First-principles data

Within r²SCAN, Ca3Cu6As3Sb2P in P31m is found to have a crystallographic density Dx of 5.505 g/cm3, an average nearest-neighbor distance of 2.496 Å, a lattice parameter a of 7.218 Å, a c lattice constant of 6.692 Å, an average distance from Sb to its 4 nearest neighbors of 2.578 Å and an average distance from P to its 4 nearest neighbors of 2.283 Å.
Cu3InP2O8 in C2/m was studied in HSE06, where its crystallographic density Dx equals 5.068 g/cm3, its average nearest-neighbor distance equals 1.666 Å, its lattice parameter a equals 8.360 Å, its cell parameter along the b axis equals 5.590 Å, its c lattice constant equals 6.978 Å and its angle β between the conventional lattice vectors a and c equals 95.39 degrees.
Within r²SCAN, Mg4RhAg3 in P4/mmm is found to have a crystallographic density Dx of 6.348 g/cm3, an average nearest-neighbor distance of 2.791 Å and an average distance from Mg to its 14 nearest neighbors of 3.000 Å.
Ga4Al2PSb5 in R3 was studied in HSE06, where its crystallographic density Dx equals 4.909 g/cm3, its average nearest-neighbor distance equals 2.543 Å, its lattice parameter a equals 7.363 Å, its c lattice constant equals 21.02 Å and its average distance from Sb to its 4 nearest neighbors equals 2.653 Å.
Within r²SCAN, TaTi2Mo5 in P42/mmc is found to have a crystallographic density Dx of 9.902 g/cm3, an average nearest-neighbor distance of 2.737 Å, a lattice parameter a of 6.326 Å, a c lattice constant of 6.339 Å and an average distance from Ti to its 8 nearest neighbors of 2.737 Å.
AlB7Sb8 in Imm2 was studied in HSE06, where its crystallographic density Dx equals 5.500 g/cm3, its average nearest-neighbor distance equals 2.284 Å, its lattice parameter a equals 7.561 Å, its cell parameter along the b axis equals 9.201 Å, its c lattice constant equals 9.345 Å and its average distance from Al to its 4 nearest neighbors equals 2.505 Å.
Within r²SCAN, Nb2Rh2AsP in P21/m is found to have a crystallographic density Dx of 9.287 g/cm3, an average nearest-neighbor distance of 2.442 Å, a lattice parameter a of 6.411 Å, a cell parameter along the b axis of 3.798 Å, a c lattice constant of 7.306 Å and an angle β between the conventional lattice vectors a and c of 90.11 degrees.
Ru2Sn3Pb in Fmm2 was studied in r²SCAN, where its crystallographic density Dx equals 10.53 g/cm3, its average nearest-neighbor distance equals 2.797 Å, its lattice parameter a equals 5.814 Å, its cell parameter along the b axis equals 9.187 Å, its c lattice constant equals 9.041 Å and its average distance from Sn to its 15 nearest neighbors equals 3.256 Å.